Relaxed structures from a DFT study of a free-standing 0.78 nm thick (110) film of TaN (Fm-3m); 5 atomic layers

They can include metastable forms, forms that only their symmetry keeps from distorting, and reference structures, such as a clean host or a free molecule. Many lattices were held, and may come from another functional.

A film (5 N and 5 Ta atoms), relaxed in PBEsol:
10
Lattice="3.111 0 0 0 4.3996 0 0 0 21.2" pbc="T T F"
N 0.05 2.164 7.499
Ta 0.026 4.327 7.663
Ta 1.621 2.309 8.914
N 1.5 0.131 9.087
N 0.068 2.1 10.577
Ta 2.966 4.277 10.577
N 1.499 0.131 12.068
Ta 1.619 2.309 12.241
Ta 0.024 4.33 13.492
N 0.048 2.167 13.656

A film (5 N and 5 Ta atoms), relaxed in PBEsol:
10
Lattice="3.111 0 0 0 4.3996 0 0 0 21.2" pbc="T T F"
N 0 2.2 7.482
Ta 0 0 7.653
Ta 1.556 2.2 8.953
N 1.556 0 9.086
Ta 0 0 10.6
N 0 2.2 10.6
N 1.556 0 12.114
Ta 1.556 2.2 12.247
Ta 0 0 13.547
N 0 2.2 13.718

A film (5 N and 5 Ta atoms), relaxed in r2SCAN:
10
Lattice="3.111 0 0 0 4.3996 0 0 0 21.2" pbc="T T F"
N 0.061 2.117 7.476
Ta 0.058 4.258 7.628
Ta 1.659 2.341 8.834
N 1.463 0.177 9.104
N 3.091 2.152 10.577
Ta 2.962 4.304 10.578
N 1.463 0.178 12.051
Ta 1.658 2.341 12.321
Ta 0.057 4.259 13.527
N 0.061 2.117 13.678

A film (5 N and 5 Ta atoms, net moment 1.2 μB), relaxed in r2SCAN:
10
Lattice="3.111 0 0 0 4.3996 0 0 0 21.2" pbc="T T F"
N 0.051 2.136 7.496
Ta 0.031 4.304 7.63
Ta 1.632 2.327 8.879
N 1.493 0.157 9.088
N 0.045 2.115 10.577
Ta 2.962 4.28 10.577
N 1.493 0.157 12.067
Ta 1.632 2.327 12.275
Ta 0.031 4.304 13.525
N 0.051 2.136 13.659
